Computed values

When the reaction Rh(EtCp)* + O* → Rh* + cyclo[C(CH2CH3)CH(O)CHCHCH]* on Rh(100) is calculated with optB88-vdW//rev-vdW-DF2 (remark: this method puts whole depositions too far uphill), the reaction energy with each species adsorbed separately is 0.50 eV.